DFT results

Calculations on Cd substituting for Al in Cu4Al (P213) (1 in 8) with DFT-r2SCAN yield an a-axis lattice constant of 6.279 Å, an average distance from the dopant site to its 12 nearest neighbors of 2.625 Å and a per-atom volume change ΔV/V_0 of 1.538 %.

Calculations on substitutional hafnium on the zirconium site (Hf_Zr) in ZrPd3Ge2 (Pmc21) (on 1 of 4 sublattice sites) with DFT-HSE06 yield a ΔE_sub of 0.23 eV.

With HISS, we obtain for a neutral missing molybdenum atom (v_Mo) (site 3 of 3) in Mo3Rh5 (Amm2) (32-site supercell) a DOS within ~0.4 eV of E_F of 0.534 states/eV per atom.

With r2SCAN+rVV10, we obtain for the (010) surface of PtNiCu3 (Imm2) (7.0 Å film) a WF of 4.92 eV.

With DFT-PBEsol, we obtain for a ScPdCu(100) slab (Cmcm) (8.5 Å slab) a WF of 4.22 eV.

With DFT-HSE06, we obtain for Rb2Te5 (C2/m) a calculated direct gap E_g,dir of 1.336 eV.

Calculations on substitutional bromine on the iodine site (Br_I) in Li3ClI2 (Imm2) (on 1 of 10 sublattice sites) with DFT-r2SCAN yield a ΔE_sub of -0.64 eV.

With HISS, we obtain for BaCuO2 (P3121) a DOS within ~0.4 eV of E_F of 0.334 states/eV per atom.